Task: estimate the r2SCAN result for SrAu₂In (P6₃/mmc).
Answer: calculated band gap 0.00 eV

Task: estimate the r2SCAN result for Cu₂GaTeS₂ (Cc).
Answer: Bader partial charge averaged over Cu sites 0.53 e, Bader partial charge averaged over Ga sites 0.99 e, Bader partial charge averaged over Te sites -0.40 e and Bader partial charge averaged over S sites -0.83 e